First-principles data

* reaction acac* → CH3C(O)CHC(CH2)O* + H* on Sc/Si-terminated ScSi(010) (axes c < a < b), acac: acetylacetonate: optB88-vdW//rev-vdW-DF2 (remark: not checked against measurements; the program warned about an electronic state) reaction energy (each species adsorbed separately) -0.56 eV
* aqueous half-reaction [MoOF5]²⁻ + H⁺ + e⁻ ⇌ [MoF5(OH)]²⁻: PBE0-D3(BJ)/SMD//B3LYP-D4 with no outer waters (remark: the same calculation in ωB97M-V/SMD missed its lab check; the method's mean absolute error on like measurements is 0.38 V) standard reduction potential vs SHE -0.32 V
* a Ge dangling bond (backed by two Ge and one O) with P in place of the Ge near the interface of Al2O3 on Ge(001), 0.8 Å into the Ge from interface 1, the upper (001) face of Ge against Al2O3: TASK (remark: one site in one model; shallow levels aren't counted) stable charge with the Fermi level at the VBM of Ge 0.00 e, stable charge with the Fermi level at the CBM of Ge -2 e
* breakup of the free negative ion Ga(OSiH3)⁻ into SiH3O and a singly charged gallium anion: ωB97M-V//ωB97X-D3(BJ) (remark: not checked against measurements; an atom's spin-orbit lowering may be too small; more diffuse functions might bind the anion more; the ion is at best metastable) dissociation energy at 0 K 4.73 eV
* bare W(110), reaction [C2H5O]* + Ru(tmm)(CO)3 → [C2H5O]Ru(tmm)(CO)2* + CO (Ru(tmm)(CO)3 = tricarbonyl(trimethylenemethane)ruthenium) at a full inhibitor layer of ethanol (bound by EtOH → C2H5O* + ½ H2; 6.7 per nm²), less one molecule per cell,, 1.48 nm² cell, gas at 10 Pa: transition-state theory on rev-vdW-DF2//r²SCAN+rVV10 (remark: not checked against measurements; from a constrained structure, not a true saddle; the reference layer relaxed to a lower form; with estimated vibrations) log10 of the rate constant of the reaction from the adsorbed state in s⁻¹ (250 °C) -29.3
* Ti substituting for Ru at the Σ3 (111)[1-10] symmetric tilt grain boundary in RuAl with the CsCl structure, one segregated atom for every 0.62 nm² of boundary: r²SCAN (remark: not checked against measurements; the fracture surfaces are metastable) Rice-Wang change in the work of separation per solute atom (negative if embrittling) (solute at its most stable site on either fracture surface) -1.63 eV, change in the work of separation per area (solute at its most stable site on either fracture surface) -0.42 J/m², free-surface segregation energy from a substitutional site in bulk RuAl (negative if bound) (solute at its most stable site on either fracture surface) -2.31 eV
* reaction Al(N(CH3)2)(dmap)* → Al(N(CH3)2)* + dmap* on Al/Ni-terminated NiAl(110), dmap: 1-dimethylamino-2-propoxide: harmonic transition-state theory on r²SCAN+rVV10//rev-vdW-DF2 (remark: the same calculation in rev-vdW-DF2 missed its lab check on barriers; a much lower path may exist; DFT didn't follow the whole path) log10 of the forward rate constant in s⁻¹ (200 °C) -4.8, log10 of the forward rate constant in s⁻¹ (300 °C) -1.4, log10 of the forward rate constant in s⁻¹ (400 °C) 1.0, log10 of the backward rate constant in s⁻¹ (300 °C, per site at unit coverages) 6.6
* bare (0001)-oriented ruthenium surface, surface Ru atom (bonded to H and 9 Ru; level with the adsorbate-free surface's top heavy atom; one of 6 alike) beside reacted PH3 (split into P (on Ru) and 3 × H (on Ru)), adsorbate coverage of 0.99 per nm²: r²SCAN+rVV10 (remark: other products may be lower) bond length Ru-H 1.92 Å, shortest bond length Ru-Ru 2.59 Å, longest bond length Ru-Ru 2.72 Å
* elementary step Al(C2H5)3Cl* → Al(C2H5)2Cl* + C2H5* on Al-terminated γ-phase TiAl(110): optB88-vdW//rev-vdW-DF2 (remark: the same calculation in rev-vdW-DF2 missed its lab check; only an estimate, as no saddle converged) activation barrier from the adsorbed reactant 0.42 eV
* B in place of one Ti atom 2.2 Å below the TiN(100) surface, B relaxes off the site: BEEF-vdW on rescaled rev-vdW-DF2 geometries (remark: the same calculation in rev-vdW-DF2 missed its lab check on pure metals; run without spin, though it may be magnetic) substitution energy (B taken from gaseous BH3 minus 3/2 H2, Ti returned to solid Ti) 3.05 eV
* hydroxylated monoclinic ZrO2(-111), with 4.5 bridging OH per nm², reaction Hf(MeCp)2Me2 → Hf(MeCp)2Me* + Me* (Hf(MeCp)2Me2 = dimethylbis(methylcyclopentadienyl)hafnium), 1.33 nm² cell: r²SCAN+rVV10 (remark: this method missed its lab check on barriers) activation barrier (from the adsorbed state) 0.62 eV, transition-state energy (relative to the separated reactants) -0.50 eV
* AlN (wurtzite), Zn content 8.33% and Si content 8.33% of cation sites, (0001) thin film under 0% biaxial strain, one quasirandom Al40Zn4Si4N48 supercell: GGA-PBEsol (remark: the same calculation in r2SCAN+rVV10 missed its lab check) electromechanical coupling kt² 6.4 %
* rutile TiO2 with 1 Si for Ti in 8 formula units, (110) film clamped to the lattice of IrO2, space group Cm, the ideal rutile cell's axes a ≤ b: DFT-LDA (remark: not checked against measurements; for one orientation of the dopants; the cell is polar, so this may be a frozen ferroelectric's response; undoped rutile TiO2 comes out much too soft; includes local shifts around the defects) ionic polarization from formal charges 48.3 μC/cm²
* adsorbed Ta(CH3O)5 on the aluminum-terminated (110) surface of Al3Ta already bearing 7.5 CH3 per square nanometer, in-plane cell area 1.86 nm²: rev-vdW-DF2 (remark: this method missed its lab check on clean surfaces; an adsorbed state may be short-lived; it binds differently on the clean surface) change in adsorption energy from the clean surface (positive if weaker) 2.81 eV
* gaseous HfCl3(OSiH3)⁻, doublet, anion of: trichloro(siloxo)hafnium: ωB97X-D3(BJ) Hirshfeld charge on the Hf atom 0.42 e, least positive Hirshfeld charge on one Cl atom -0.36 e, most positive Hirshfeld charge on one Cl atom -0.33 e, Hirshfeld charge on the siloxo ligand -0.39 e, Hirshfeld spin population on the Hf atom 0.85, Hirshfeld spin population on each Cl atom 0.04
* Bi2Nb3S6 (space group P63/mcm), r2SCAN structure: HSE06 + Boltzmann transport with a constant mean free path (remark: the same calculation in r2SCAN missed its lab check) ordinary weak-field Hall coefficient at 295 K (negative if electron-like) (field along a) 9.03 ×10⁻¹⁰ m³/C, ordinary weak-field Hall coefficient at 295 K (negative if electron-like) (field along c) 23.3 ×10⁻¹⁰ m³/C, ordinary weak-field Hall coefficient at 295 K (negative if electron-like) (averaged over directions) 13.8 ×10⁻¹⁰ m³/C
* Co substituting for Si at the Σ9 (221)[1-10] symmetric tilt grain boundary in fluorite CoSi2, antisite atoms at a planar density of 1 per 1.27 nm²: GGA-PBEsol (remark: not checked against measurements; a lower, rearranged form isn't counted; the antisite atom relaxes over 1 Å off that site) segregation energy from a substitutional site in bulk CoSi2 (negative if bound) (most stable site) -1.15 eV
* HF-mediated Si–N bond cleavage in the Si(NH2)2(OH)-N(SiH3)2 cluster model of SiN_x in water, with 3 extra explicit water molecules and 1 M etchant, via an associative route: ωB97M-V/SMD//B3LYP-D4 (remark: this method missed its lab check; in ωB97M-V/SMD it lies below a neighboring minimum, so is no barrier from that side) Gibbs energy of the fourth transition state relative to the separated reactants (H transfer, 25 °C) 5.6 kJ/mol
* gas-phase reaction Ni(acac)2 → Ni(acac)(CH3) + CH3C(O)CHCO, acac: acetylacetonate: PBE0-D3(BJ) (remark: not checked against measurements; a ground state's spin is unsure) reaction enthalpy at 298 K 282.7 kJ/mol, reaction entropy at 298 K and 1 bar 249 J/(mol K)
* [Ce(NH2OH)(H2O)7]³⁺ in aqueous solution, dodecahedral, doublet, ligand bound by 1 O on N, protonated at amine N; ligand, in any protonation state: hydroxylamine: B3LYP-D4/C-PCM with no outer waters bond length from Ce to the ligand's O on N 2.362 Å, shortest bond length from Ce to water 2.564 Å, longest bond length from Ce to water 2.639 Å
* wurtzite GaN (space group P63mc), Mg on Ga's site, charge 0, spin 1/2, about C1 symmetry, nucleus: Mg with 4 N at 2.03 to 2.05 Å, part of the defect, 2.05 Å from the atom with the most spin: PBEsol on HSE06 geometries (remark: may not be the lowest state of this charge; the cell is far too small for this state; not a gapped ground state in this method; the isotropic part lacks core polarization) isotropic ²⁵Mg hyperfine coupling a 0.99 MHz, axial ²⁵Mg hyperfine coupling b (A∥ = a + 2b) -0.11 MHz
* amorphous In-Ga oxide (In:Ga = 1:2), Ga atom (neighbours O at 1.81, 1.83 and 1.88 Å; H at 1.66 Å; nearest metal Ga at 3.04 Å; 1.66 Å from the defect) at an O vacancy holding one H (charge +1; as H on metal; the missing O was bonded to 2 In and 1 Ga; nearest metals Ga at 1.9 Å, In at 2.2 Å, In at 2.4 Å, Ga at 3.0 Å and Ga at 3.4 Å): r²SCAN (remark: not checked against measurements; a learned potential made the glass; without the cell's charged background, about 0.2 eV higher per unit of positive charge; with the core hole its sign may differ) initial-state Ga 1s binding-energy shift (relative to its element's mean in the defect-free film) 0.58 eV, initial-state Ga 1s binding-energy shift (relative to the same atom without the defect) 0.65 eV
* hexagonal LuPdSn (space group P-62m, No. 189), r2SCAN-relaxed structure: GGA-PBEsol product ρλ of resistivity and mean free path (constant mean free path, along a) 41.4 ×10⁻¹⁶ Ω m², product ρλ of resistivity and mean free path (constant mean free path, along c) 11.1 ×10⁻¹⁶ Ω m², product ρλ of resistivity and mean free path (constant mean free path, from the conductivity's mean over directions) 21.7 ×10⁻¹⁶ Ω m²
* conversion of surface-bound MoO2Cl2 and Si(CH3)3 into surface-bound MoO2Cl and SiCl(CH3)3 on Mo(110): optB88-vdW//rev-vdW-DF2 (remark: the same calculation in rev-vdW-DF2 missed its lab check) activation barrier from the separately adsorbed reactants 2.11 eV
* gas-phase dissociation Zr(MeCp)2Me(OMe)⁻ → Zr(MeCp)2(OMe)⁻ + CH3: ωB97M-V//ωB97X-D3(BJ) (remark: not checked against measurements; the ion is at best metastable) dissociation energy at 0 K 2.43 eV
* α-Al2O3 (space group R-3c, No. 167), iridium-for-aluminum substitution, minimum-energy configuration at every charge state: DD-r²SCAN (remark: the supercell may bias an open shell's anisotropy; not checked against measurements) slope of the formation energy with tensile biaxial strain in the (001) plane (charge +1, Fermi level at the valence band top) -97 meV/%, slope of the formation energy with tensile strain under uniaxial stress along [100] (charge +1, Fermi level at the valence band top) -34 meV/%
* gas-phase dissociative ionization e⁻ + SiCl2(OMe) → SiCl2⁺ + OCH3 + 2 e⁻: CCSD(T)//ωB97X-D3(BJ) (remark: not checked against measurements) thermochemical threshold energy at 0 K 12.69 eV
* hexagonal Os (space group P6_3/mmc, No. 194), substrate-free layer, 1.51 nm thick, parallel to the (0001) plane, number of atomic layers N = 7: PBEsol on rescaled r²SCAN geometries density of states at the Fermi level 0.874 states/(eV atom)
* dissociation of PdCl2 into PdCl and Cl in the gas phase: r²SCAN-D4//ωB97X-D3(BJ) (remark: not checked against measurements) bond dissociation energy at 0 K 2.73 eV
* Al2O3 on 4H-SiC(0001), Al atom (bonded to 4 O at 1.77 to 1.89 Å; 1.5 Å into the amorphous Al2O3 from the interface at the C face (000-1) of 4H-SiC) in a stack: r²SCAN ΔSCF on HSE06 geometries (remark: atoms' shifts narrowly missed their lab check; one small model of the interface; the frozen core made Al's shifts 12% off in test molecules) core-level Al 2p binding-energy shift (relative to the mean line inside the amorphous Al2O3) 0.98 eV
* hexagonal Hf5Sn3 (space group P6_3/mcm, No. 193), r2SCAN-relaxed structure: r²SCAN + Boltzmann transport with a constant relaxation time (remark: this method missed its lab check on Hall coefficients for a constant mean free path) ordinary weak-field Hall coefficient at 295 K (negative if electron-like) (field along a) -0.874 ×10⁻¹⁰ m³/C, ordinary weak-field Hall coefficient at 295 K (negative if electron-like) (field along c) 12.8 ×10⁻¹⁰ m³/C, ordinary weak-field Hall coefficient at 295 K (negative if electron-like) (averaged over directions) 3.69 ×10⁻¹⁰ m³/C
* one CO molecule on free-standing monolayer h-BN with a triangular nine-atom hole (six B and three N) whose 9 rim atoms each carry one H, in its physisorption well on the way in: r²SCAN+rVV10 shortest distance from the molecule's O to the sheet's H 2.81 Å, shortest distance from the molecule's C to the sheet's B 3.61 Å, O-C bond length in the molecule 1.135 Å, largest displacement of an atom of the sheet 0.06 Å, net spin moment 0.00 μB